DFT results

According to r²SCAN, tetragonal Pd2MgLi3Si2 (space group #115) has a ΔEf of -0.53 eV per atom.
According to r²SCAN, triclinic WLiNa3O5 (space group #2) has a ΔEf of -2.23 eV per atom.
According to r2SCAN+D4, orthorhombic NOF3 (space group #62) has a ΔEf of -0.58 eV per atom.
According to r2SCAN+rVV10, tetragonal AuKS2 (space group #127) has a ΔEf of -0.69 eV per atom.
According to r2SCAN+rVV10, LaAuBi2 (space group P4/nmm) has a ΔEf of -0.73 eV per atom.
At the GGA-PBEsol level, CsK2CuSi4 (space group Ama2) shows a ΔEf of -0.06 eV per atom.
According to r²SCAN, tetragonal TiH4As2O9 (space group #79) has a ΔEf of -1.54 eV per atom.
At the r²SCAN level, Zr7TiO16 (space group P1) shows a ΔEf of -3.65 eV per atom.
At the r²SCAN level, tetragonal NiFe3Li2Si2 (space group #115) (no spin) shows a ΔEf of 0.00 eV per atom.
According to r2SCAN+rVV10, orthorhombic ScC2N3Te (space group #51) has a ΔEf of -0.23 eV per atom.
At the r2SCAN+D4 level, rhombohedral Cd3Br2F4 (space group #166) shows a ΔEf of -2.02 eV per atom.
According to GGA-PBEsol, rhombohedral PdRh3Ba2 (space group #166) has a ΔEf of -0.22 eV per atom.
According to r2SCAN+rVV10, orthorhombic CuSe3Br (space group #53) has a ΔEf of -0.18 eV per atom.
At the r2SCAN+rVV10 level, K2TiO2F2 (space group Imm2) shows a ΔEf of -3.14 eV per atom.
At the r²SCAN level, tetragonal RhNiH2 (space group #129) shows a ΔEf of 0.03 eV per atom.
According to r²SCAN, orthorhombic PtNa2H2 (space group #43) has a ΔEf of -0.30 eV per atom.